When the (010) face of orthorhombic Al₂O₂CN₂ in Cmc2₁ is calculated with r2SCAN+rVV10, the surface energy γ is 0.94 J m-2.
When ZnAl2TiN4 in Pc is calculated with r²SCAN, the shear modulus is 91 GPa and the elastic modulus (E) is 236 GPa.